DFT results

1. Zr4InGaN2 (space group P-6m2): r2SCAN Im ε_inter at ħω = 3 eV 13, Im ε_inter at ħω = 5 eV 7.8
2. CoRh4ZnGa2 (space group P4/mmm): r2SCAN Im ε_inter at ħω = 3 eV 15, Im ε_inter at ħω = 5 eV 5.5
3. Zr2Zn3Al3 (space group Pmmm): r2SCAN Im ε_inter at ħω = 3 eV 16, Im ε_inter at ħω = 5 eV 14
4. SrNiAuSn2 (space group P4/nmm): r2SCAN Im ε_inter at ħω = 0.5 eV 37, Im ε_inter at ħω = 0.75 eV 38, Im ε_inter at ħω = 1 eV 27, Im ε_inter at ħω = 1.25 eV 21, Im ε_inter at ħω = 1.5 eV 20, Im ε_inter at ħω = 2 eV 14
5. Zr3IrS (space group Cmcm): r2SCAN Im ε_inter at ħω = 3 eV 11, Im ε_inter at ħω = 5 eV 9.3
6. Sr2PdAl7 (space group P-4m2): r2SCAN Im ε_inter at ħω = 0.5 eV 46, Im ε_inter at ħω = 0.75 eV 38, Im ε_inter at ħω = 1 eV 21, Im ε_inter at ħω = 1.25 eV 19, Im ε_inter at ħω = 1.5 eV 22, Im ε_inter at ħω = 2 eV 26
7. BaAu2Zn (space group Pnma): r2SCAN Im ε_inter at ħω = 0.5 eV 58, Im ε_inter at ħω = 0.75 eV 37, Im ε_inter at ħω = 1 eV 30, Im ε_inter at ħω = 1.25 eV 22, Im ε_inter at ħω = 1.5 eV 19, Im ε_inter at ħω = 2 eV 15
8. Ca3YMg4 (space group P4/mmm): r2SCAN Im ε_inter at ħω = 0.5 eV 58, Im ε_inter at ħω = 0.75 eV 24, Im ε_inter at ħω = 1 eV 15, Im ε_inter at ħω = 1.25 eV 13, Im ε_inter at ħω = 1.5 eV 11, Im ε_inter at ħω = 2 eV 9.5
9. Sc3Sb2Te (space group Immm): r²SCAN+rVV10 Im ε_inter at ħω = 0.5 eV 2.4, Im ε_inter at ħω = 0.75 eV 5.1, Im ε_inter at ħω = 1 eV 7.8, Im ε_inter at ħω = 1.25 eV 8.6, Im ε_inter at ħω = 1.5 eV 9.2, Im ε_inter at ħω = 2 eV 10
10. MgPt3Si (space group Cm): r2SCAN Im ε_inter at ħω = 0.5 eV 64, Im ε_inter at ħω = 0.75 eV 51, Im ε_inter at ħω = 1 eV 41, Im ε_inter at ħω = 1.25 eV 35, Im ε_inter at ħω = 1.5 eV 31, Im ε_inter at ħω = 2 eV 21
11. Sc2TaPd9 (space group P4/mmm): r2SCAN Im ε_inter at ħω = 0.5 eV 5.9, Im ε_inter at ħω = 0.75 eV 2.9, Im ε_inter at ħω = 1 eV 8.1, Im ε_inter at ħω = 1.25 eV 13, Im ε_inter at ħω = 1.5 eV 27, Im ε_inter at ħω = 2 eV 43
12. Ca2Ir3GaGe4 (space group P-4m2): r2SCAN Im ε_inter at ħω = 0.5 eV 80, Im ε_inter at ħω = 0.75 eV 45, Im ε_inter at ħω = 1 eV 37, Im ε_inter at ħω = 1.25 eV 27, Im ε_inter at ħω = 1.5 eV 21, Im ε_inter at ħω = 2 eV 11
13. Ag5BiS5 (space group C2/m): r2SCAN Im ε_inter at ħω = 3 eV 8.5, Im ε_inter at ħω = 5 eV 7.6
14. Ti5Mo (space group P4/mmm): r2SCAN Im ε_inter at ħω = 0.5 eV 78, Im ε_inter at ħω = 0.75 eV 59, Im ε_inter at ħω = 1 eV 44, Im ε_inter at ħω = 1.25 eV 31, Im ε_inter at ħω = 1.5 eV 21, Im ε_inter at ħω = 2 eV 17
15. CaAgAl3 (space group I4mm): r2SCAN Im ε_inter at ħω = 0.5 eV 33, Im ε_inter at ħω = 0.75 eV 15, Im ε_inter at ħω = 1 eV 17, Im ε_inter at ħω = 1.25 eV 22, Im ε_inter at ħω = 1.5 eV 20, Im ε_inter at ħω = 2 eV 25
16. Hf2VAl3 (space group P63/mmc): r2SCAN Im ε_inter at ħω = 0.5 eV 30, Im ε_inter at ħω = 0.75 eV 37, Im ε_inter at ħω = 1 eV 40, Im ε_inter at ħω = 1.25 eV 41, Im ε_inter at ħω = 1.5 eV 36, Im ε_inter at ħω = 2 eV 22